DFT results

- lead silicide (PbSi<sub>5</sub>) (space group P3m1, trigonal): DFT-PBE formation energy per atom 0.25 eV atom⁻¹
- TaWGe<sub>2</sub>Si<sub>2</sub> (space group C2, monoclinic): RPBE (remark: doubtful: it includes the strain energy of another functional's geometry) formation energy per atom -0.07 eV atom⁻¹
- ordered In<sub>0.2</sub>Ga<sub>0.4</sub>Al<sub>0.4</sub>Sb (space group Cm, monoclinic): revTPSS formation energy per atom -0.07 eV atom⁻¹
- yttrium scandium indium nitride (YScInN<sub>3</sub>) (space group P3m1, trigonal): DFT (LDA) (remark: doubtful: it includes the strain energy of another functional's geometry) formation energy per atom -1.44 eV atom⁻¹
- Ni<sub>2</sub>GeO<sub>4</sub> (nickel germanate) (space group Fd-3m, cubic): PBE+U formation energy per atom -1.68 eV atom⁻¹
- CuAu intermetallic (space group Pm-3m, cubic): PET-OMAD-S (machine-learned potential) formation energy per atom -0.04 eV atom⁻¹; vs experiment: CuAu (CuAu I, P4/mmm): formation enthalpy = -17.9 kJ/mol, or -0.0929 eV/atom (298 K)
- CdCl2, sheet: DFT (LDA) formation energy per atom -1.31 eV atom⁻¹
- AgCuSe (copper silver selenide) (space group P4/nmm, tetragonal): DFT-PBE (remark: doubtful: it includes the strain energy of another functional's geometry) formation energy per atom -0.02 eV atom⁻¹
- scandium gallium nitride (Sc<sub>5</sub>GaN<sub>6</sub>) (space group C2/m, monoclinic): DFT-PBE (remark: doubtful: it includes the strain energy of another functional's geometry) formation energy per atom -1.64 eV atom⁻¹
- ordered Ta<sub>1.5</sub>Nb<sub>1.5</sub>Pb (space group R32, rhombohedral): MACE-MPA-0 (machine-learned potential) formation energy per atom 0.16 eV atom⁻¹
- CrZrCN (space group P4/mmm): DFT-PBEsol formation energy per atom -0.70 eV atom⁻¹
- BaNi<sub>4</sub>Sn<sub>2</sub> intermetallic (space group I4/mcm, tetragonal): DFT-PBE formation energy per atom -0.28 eV atom⁻¹
- NbTiCN (space group R3m, rhombohedral): DFT-PBEsol formation energy per atom -1.23 eV atom⁻¹
- gold gallium selenide (AuGaSe<sub>2</sub>) (space group I-42m, tetragonal): DFT-PBE formation energy per atom -0.06 eV atom⁻¹
- MgV3Mn4O12 (space group R-3): PBE+U formation energy per atom -2.25 eV atom⁻¹
- Ru<sub>4</sub>Rh<sub>2</sub>CoNiAl<sub>8</sub> (space group Cmmm, orthorhombic): DFT-PBEsol formation energy per atom -0.77 eV atom⁻¹
- potassium vanadium oxide (K<sub>8</sub>VO<sub>6</sub>) (space group Cmc2<sub>1</sub>, orthorhombic): PBE+U formation energy per atom -1.69 eV atom⁻¹
- WReS<sub>2</sub>Te<sub>2</sub> (space group P-6m2, hexagonal): DFT (LDA) formation energy per atom -0.37 eV atom⁻¹
- YScN2 (space group P4/mmm): DFT-PBEsol formation energy per atom -1.90 eV atom⁻¹
- WSSe (space group P-6m2, hexagonal), ordered, space group P-6m2, 35% unlike pairs: PBE+D3(BJ) formation energy per atom -0.74 eV atom⁻¹
- LiCrAsCl (space group P3m1, trigonal): DFT-PBE formation energy per atom -0.69 eV atom⁻¹
- Ga<sub>2</sub>AlAs<sub>2</sub>Sb (space group Cm, monoclinic): DFT-PBEsol (remark: doubtful: it includes the strain energy of another functional's geometry) formation energy per atom -0.26 eV atom⁻¹
- molybdenum rhenium sulfide (MoReS<sub>4</sub>) (space group P-6m2, hexagonal): DFT-r2SCAN (remark: doubtful: it includes the strain energy of another functional's geometry) formation energy per atom -0.66 eV atom⁻¹
- alpha-bismuth trioxide (space group P2<sub>1</sub>/c, monoclinic): MS2 (remark: doubtful: it includes the strain energy of another functional's geometry) formation energy per atom -1.19 eV atom⁻¹; vs experiment: formation enthalpy = -573.9 kJ/mol, or -1.19 eV/atom